First-principles data

[HSE06] baddeleyite-type HfO₂, fluorine–yttrium complex (F_O–Y_Hf), charge -1, spin 1/2, on the O site with 3 Hf at a mean 2.08 Å, about C1 symmetry, nucleus: F with 2 Hf at 2.16 to 2.22 Å, 1 Y at 2.24 Å and 1 O at 2.47 Å, part of the defect, 2.16 Å from the atom with the most spin: Voronoi atomic spin population ρ = 0.010 electrons, spin-up minus spin-down p occupation in the atom's PAW sphere = 0.001 electrons
[r²SCAN] non-crystalline In–Ga–Zn oxide with [In]:[Ga]:[Zn] = 3:2:1, O atom (bonded to 3 In; 2.92 Å from the defect) at an O vacancy holding one H (charge +1; as H on metal; the missing O was bonded to 4 In; nearest metals In at 2.0 Å, In at 2.2 Å, In at 2.2 Å, In at 2.3 Å and Ga at 3.3 Å) (remark: not checked against measurements; a learned potential made the glass; without the cell's charged background, about 0.2 eV higher per unit of positive charge; with the core hole its sign may differ): initial-state ΔBE(O 1s) vs. the O mean in the defect-free film = -0.19 eV, initial-state contribution to the O 1s binding energy shift, referenced to the same atom with no defect present = 0.21 eV
[rev-vdW-DF2] Ir(CH₂CHCH₂)(CO)₃ adsorbed on Ir(211) with a precoverage of 7.7 CO nm⁻², 1.82 nm² surface supercell (remark: this method missed its lab check on clean surfaces; an adsorbed state may be short-lived; it may split as it lands): ΔE_ads (negative for stable adsorption) = -2.64 eV, change in adsorption energy relative to the clean surface (positive = weaker binding) = 1.33 eV
[r2SCAN ΔSCF on HSE06 geometries] non-crystalline ZrO₂ layer over a non-crystalline SiO₂ underlayer, Zr atom (bonded to 7 O at 2.00 to 2.57 Å; 4.2 Å from the defect's centre; 2.9 Å into the amorphous ZrO2 from the interface) at interstitial H (charge -1; 3.1 Å into the amorphous ZrO2 from the interface) in a stack (remark: atoms' shifts narrowly missed their lab check; one small model of the interface): EB − ⟨EB⟩ for Zr 3d (average taken inside the amorphous ZrO₂ without the defect) = -0.32 eV
[r²SCAN] non-crystalline Ga-Zn oxide of metal composition Ga:Zn = 1:2, O atom (bonded to 1 Ga and 3 Zn; 3.36 Å from the defect) at an O vacancy with one H 4.0 Å away (charge -1; as H on metal; the missing O was bonded to 1 Ga and 2 Zn; the metals nearest to the vacant site are Zn at 1.4 Å, Zn at 1.7 Å, Ga at 2.1 Å, Ga at 3.1 Å and Zn at 3.2 Å) (remark: not checked against measurements; a learned potential made the glass; metals trap two of the electrons, and in HSE06 such forms are almost never as stable as charge +1; without the cell's charged background, about 0.2 eV higher per unit of positive charge; with the core hole its sign may differ): initial-state ΔBE(O 1s) vs. the O mean in the defect-free film = -0.35 eV, initial-state contribution to the O 1s binding energy shift, referenced to the same atom with no defect present = 0.01 eV
[BEEF-vdW on rescaled rev-vdW-DF2 geometries] N-terminated ε-TaN(10-11) surface with one N atom 0.8 Å below it replaced by H, H at the vacancy edge, cost of creating the vacancy included (remark: the same calculation in rev-vdW-DF2 missed its lab check on pure metals): substitution energy (H taken from gaseous ½ H2, N returned to gaseous NH3 minus 3/2 H2) = 1.20 eV, segregation energy relative to the equivalent site 4.8 Å below the surface (negative if this site is favored) = -1.65 eV
[ωB97M-V/SMD//B3LYP-D4] second transition state in the aqueous cleavage of the Ge-Ge bond of GeH-Ge at a corner of a ten-atom cage cut from germanium and capped with H, as on a (111) face (a cluster model of germanium) by HF, 3 further explicit waters, etchant at 1 mol/L, dissociative path; at this point: Ge-F forms: Wiberg index of the scissile Ge–Ge bond to the leaving group = 0.14, partial charge on the central Ge from IAO population analysis = 0.49 e, leaving Ge atom charge (IAO) = 0.46 e, Wiberg bond index of the forming Ge–F bond = 0.18
[HISS] diamond cubic Si (Fd-3m), Ga on Si's site next to Ga on Si's site, net spin 0 μB at charge 0 and 1 μB at charge -1 (remark: such values missed their lab check): E_rel (q = 0, from the q = -1 geometry) = 0.32 eV, Huang–Rhys factor S for relaxation in charge state 0 from the geometry of charge state -1 = 19, ħω_eff, charge state q = 0, along the 0/-1 configuration coordinate = 17 meV, E_rel (q = -1, from the q = 0 geometry) = 0.41 eV, Huang–Rhys factor S for relaxation in charge state -1 from the geometry of charge state 0 = 18, ħω_eff, charge state q = -1, along the 0/-1 configuration coordinate = 23 meV
[PBEsol] ZB InAs, substitutional gadolinium on the indium site, electrically neutral: separation between the gadolinium atom and each of its 4 nearest arsenic atoms = 2.76 Å
[DD-PBE0 on HSE06 geometries] 2H-AlN, beryllium–titanium complex (Be_Al–Ti_Al), charge -1, spin 1/2, about Cs symmetry, nucleus: Ti with 5 N at 1.91 to 2.74 Å, part of the defect and with the most spin (remark: not checked against measurements): e²qQ/h of ⁴⁷Ti = 31.1 MHz
[RPBE on r2SCAN geometries] NbB2 (P6/mmm), interstitial Be (remark: not checked against measurements; it pushes an atom of B off its site): heat of solution of Be from bulk beryllium = 4.85 eV
[r2SCAN on HSE06 geometries] 4H-SiC (P6₃mc, no. 186), magnesium–phosphorus complex (Mg_Si–P_Si), 4H polytype, charge +1, spin 1, on the quasi-cubic site of Si and the quasi-cubic site of Si, about C1 symmetry, nucleus: C with 3 Si at 1.85 to 1.87 Å and 1 Mg at 2.14 Å, 3.5 Å from the atom with the most spin (remark: in a test radical the isotropic part was over 25% off the all-electron value): isotropic ¹³C hyperfine coupling constant = 30.8 MHz, b(¹³C) (where A∥ = a + 2b) = 20.9 MHz
[LAK on r2SCAN geometries] non-crystalline In-Ga oxide of metal composition In:Ga = 1:2, O atom (bonded to 3 Ga at 1.84 to 1.91 Å), sample 8, generated by quenching, no defect introduced (remark: such values missed their lab check; a learned potential made the glass): nuclear quadrupole coupling constant C_Q of ¹⁷O = 5.51 MHz
[transition-state theory on r2SCAN+rVV10 with PBEsol's prefactor] single adatom of Cr at a step of type A (square microfacet) on Ru(0001) (remark: this method missed its lab check on barriers; functionals disagree on its spin; the slab's magnetism may be an artefact): rate constant k(25 °C) per path for terrace hops = 1.4e+10 s⁻¹, rate constant k(100 °C) per path for terrace hops = 5.1e+10 s⁻¹, rate constant k(250 °C) per path for terrace hops = 2.3e+11 s⁻¹
[HSE06 ΔSCF on r2SCAN+rVV10 geometries] (010)-oriented β-Ga₂O₃ with a hydroxylated surface (terminal OH: 5.8 × 10¹⁴ cm⁻², bridging OH: 5.8 × 10¹⁴ cm⁻²), O atom (in C2F3O2; bonded to C, and to Ga of the surface; one of 2 alike) of the adsorbed product of the step OH* + CF3COOH → O2CCF3* + H2O, areal coverage of 0.73 per square nanometer (remark: not checked against measurements; the product may have lower forms): O 1s XPS chemical shift referenced to the O atom bonded to C in the free CF₃COOH molecule = -1.96 eV
[HSE06 ΔSCF] HfO₂/SiO₂ on s-Si₀.₇₅Ge₀.₂₅(001) (pseudomorphic to Si), Si atom (bonded to 1 H at 1.48 Å, 2 Si at 2.34 to 2.36 Å and 1 Ge at 2.39 Å; bonded to the added H; 1.5 Å into the Si0.75Ge0.25 from the Si0.75Ge0.25/SiO2 interface at the channel's upper face) at a Si vacancy with added 3 H (charge +1; 2.9 Å into the Si0.75Ge0.25 from the Si0.75Ge0.25/SiO2 interface at the channel's upper face) in a stack (remark: atoms' shifts narrowly missed their lab check; one small model of the interface; the alloy is an ordered stand-in; the frozen core made Si's shifts 12% too large in test molecules): Si 2p BE shift vs. the same atom without the defect = 0.07 eV
[LAK on r2SCAN geometries] non-crystalline Ga-Zn oxide of metal composition Ga:Zn = 1:5, Zn atom (bonded to 4 O; 3.98 Å from the defect) at an O vacancy (charge 0; the missing O was bonded to 4 Zn; nearest metals Zn at 1.5 Å, Zn at 1.5 Å, Zn at 1.9 Å, Zn at 2.4 Å and Zn at 3.4 Å) (remark: such values missed their lab check; a learned potential made the glass): ⁶⁷Zn C_Q = -17.9 MHz
[PBEsol] tetragonal P42/nmc HfO₂ with La and V substituting 3.12% and 3.12% of the cations, respectively, cell and ions relaxed to zero stress, single Hf₃₀LaVO₆₄ SQS cell (remark: the same calculation in r2SCAN+rVV10 missed its lab check; the tetragonal cell is distorted, and is tetragonal only on average; linear only in small fields): mean static relative permittivity at constant strain = 36.0, lowest principal static dielectric constant at constant strain = 20.5, ε2^S (static, ε1^S ≤ ε2^S ≤ ε3^S, principal values) = 35.6, largest principal static relative permittivity ε^S = 51.8
[r2SCAN+rVV10] GaN(10-10), with one NH2 on each top Ga and one H on each top N, etch step *Ga + *NH2 + HCl(g) → *Ga-Cl + NH3(g) (HCl turning NH2 into NH3; once the site has reacted with 1 HCl), 0.99 nm² cell (remark: not checked against measurements; includes the relief of any strain from the step before; other bonds change too): energy of reaction for infinitely separated reactants and products = -0.47 eV
[rev-vdW-DF2] surface reaction HCHO_ads → HCO_ads + H_ads on Mo(110) with 10.7 × 10¹⁴ cm⁻² of preadsorbed O, 1.12 nm² surface supercell (remark: this method missed its lab check on clean surfaces' barriers; the layer has a lower arrangement that the search missed): forward barrier Ea,fwd, referenced to the adsorbed reactant = 0.85 eV, ΔEa,app (covered − clean), with gas-phase reference states = 0.82 eV
[r²SCAN] an O vacancy in amorphous In-Si-Zn oxide (In:Si:Zn = 3:1:2) (remark: a learned potential made the glass; not checked against measurements; the RPA puts such levels lower in energy; leaves out sites that trap nothing; some of its traps are shallow in r2SCAN, and may ionise in a larger cell): spread (1σ) of the +2/0 defect transition level over sites = 0.51 eV, transition energy E(+2/0), standard deviation over sites, after any downhill jump in each charge state = 0.42 eV, site-to-site standard deviation of the ε(+2/0) charge-transition level, both charge states at the same site = 0.55 eV
[RPBE//r2SCAN+rVV10] low-cristobalite SiO₂(101) carrying 4.9 single (Q³) SiOH groups per 100 Å², reaction O-H* + SiH2Me2 → O-SiHMe2* + H2 (first ligand exchange), 1.63 nm² surface cell (remark: r2SCAN+rVV10 missed its lab check on barriers): activation energy Ea measured from the adsorbed state = 1.70 eV, saddle-point energy relative to the reactant asymptote = 1.89 eV, reverse activation barrier Ea,r with respect to the adsorbed products = 2.47 eV, overall ΔE‡ including the desorption step (greatest rise from any state to any that follows it) = 1.89 eV
[optB88-vdW//rev-vdW-DF2] RhH(CO)₄* on H-precovered Rh(111), 9.9 H nm⁻², 1.01 nm² surface supercell (remark: the same calculation in rev-vdW-DF2 missed its lab check on clean surfaces; an adsorbed state may be short-lived; it may split as it lands): ΔE_ads (negative for stable adsorption) = -3.37 eV
[r²SCAN] TiBaO₃ (P4mm, no. 99), brittle cleavage parallel to the (101) crystallographic plane, perovskite-type, tetragonal, separated at a 0.05 Å plane spacing with O outermost on both halves (remark: in r2SCAN the structure is unstable, or nearly so, even before it's strained; may depend on the slab's thickness): decohesion energy for complete rigid separation = 4.094 J/m2
[r²SCAN] Si dangling bond (backed by two O and one Si) with added OH near the interface of SiO2 on Si(111), 1.4 Å into the a-SiO₂ from interface 1 (remark: one site in one model; the site was built around H, so may be tight; a lower structure may be missing; not checked against measurements): passivation ΔE referenced to molecular O₂ and H₂, midgap Fermi level of Si, negative if exothermic = -5.34 eV, defect passivation energy with H₂O as the reactant and 1/2 H₂ as the byproduct (Fermi energy at the center of the silicon bandgap, negative if exothermic) = -2.85 eV
[DD-RSH-CAM] ordered ZnSe₀.₂₅S₀.₇₅ (P-43m, no. 215), substitutional tungsten on the zinc site, ordered alloy: zero-phonon line for electron capture in charge state +2 = 1.99 eV, Franck–Condon shift for electron capture at charge +2 = 0.46 eV, average phonon energy ⟨ħω⟩ for electron trapping at a defect of charge +2 = 33 meV, Huang–Rhys factor (lower bound) for electron capture in the +2 charge state = 14.2, classical CC-diagram barrier to nonradiative electron trapping by a defect of charge +2 = 1.26 eV, emission maximum assuming radiative electron capture by a center of charge +2 = 1.53 eV
[ωB97M-V/SMD//B3LYP-D4] OH⁻-induced splitting of Si(GeH₃)(SiH₃)(OH)-GeH₃ (SiGe model cluster) at its Si–Ge bond under aqueous conditions, associative pathway, 3 additional explicit waters, etchant concentration 1 mol/L (remark: this method missed its lab check): E_elec(RC) rel. to isolated reactants = -82.5 kJ mol⁻¹, TS1 electronic energy relative to the free reactants (Si-O bond forms) = -33.7 kJ mol⁻¹, relative electronic energy of the first intermediate (adduct, separated reactants = 0) = -70.6 kJ mol⁻¹, INT2 electronic energy relative to infinitely separated reactants (bond broken, new substituent on the central atom) = -91.9 kJ mol⁻¹, electronic energy change from the separated reactants to transition state 3 (hydrogen transfer) = -62.6 kJ mol⁻¹, electronic energy of the exit-channel complex relative to the separated-reactant asymptote = -142.4 kJ mol⁻¹
[optB88-vdW on rev-vdW-DF2 geometries] bare tetragonal SrTiO3(001), TiO2-ended, ordered monolayer of the phosphonic acid C10H6F17O3P (R-PO(OH)2 → RPO3H* + H*, R = 1H,1H,2H,2H-perfluorodecyl, H* on a surface anion), packing density 2.2 molecules/nm², 2 per supercell (remark: this kind of calculation missed its lab check; such changes were mostly too negative): Φ_coated − Φ_uncoated (step in E_vac at zero band bending) = -0.01 eV
[G0W0@ωB97X-D3(BJ)//ωB97X-D3(BJ)] gaseous Mo(NtBu)Cl, name: (tert-butylimido)chloromolybdenum (remark: not checked against measurements): binding energy of occupied level 7, counted from the highest, with levels of like energy grouped = 11.9 eV, binding energy of occupied level 8, counted from the highest, with levels of like energy grouped = 12.7 eV, binding energy of occupied level 9, counted from the highest, with levels of like energy grouped = 13.3 eV, binding energy of occupied level 10, counted from the highest, with levels of like energy grouped = 13.5 eV, binding energy of occupied level 11, counted from the highest, with levels of like energy grouped = 14.3 eV, binding energy of occupied level 12, counted from the highest, with levels of like energy grouped = 15.6 eV
[PBEsol on HSE06 geometries] bixbyite In₂O₃ (Ia-3, no. 206), silicon–zinc complex (Si_In–Zn_In), charge +1, spin 1/2, on the In site with 6 O at a mean 2.19 Å and the In site with 6 O at a mean 2.19 Å, about C1 symmetry, nucleus: Si with 4 O at 1.65 to 1.68 Å, part of the defect, 2.63 Å from the atom with the most spin (remark: a lower, rearranged state exists; the isotropic part lacks core polarization): ²⁹Si a_iso = 14.8 MHz, ²⁹Si anisotropic hyperfine parameter b (with A∥ = a + 2b) = -0.61 MHz
[PBEsol ΔSCF on r2SCAN+rVV10 geometries] bare zinc-blende ZnS(110), surface Zn atom (bonded to 3 S, and to S of the adsorbate; 0.2 Å below the adsorbate-free surface's top heavy atom) beside intact adsorbed EtSH, areal coverage of 0.82 per square nanometer (remark: its lab check passed, but had no case like this; its calibration, in a metal, may not carry over): BE(Zn 2p3/2) relative to E_vac of the surface prior to adsorption (single-line experimental calibration) = 1027.10 eV
[LC-ωPBE-D3(BJ)/SMD//B3LYP-D4 with no outer waters] aqueous conversion of [Bi(C2O4)2(H2O)3]⁻ (distorted pentagonal bipyramidal, singlet, ligand bound by 4 carboxyl O) to [Bi(C2O4)2(H2O)2]⁻ (pentagonal pyramidal, singlet, ligand bound by 4 carboxyl O), balanced by liquid water; ligand, in any protonation state: oxalate (remark: not checked against measurements): Gibbs energy change under standard-state conditions at 25 °C = -8.8 kJ mol⁻¹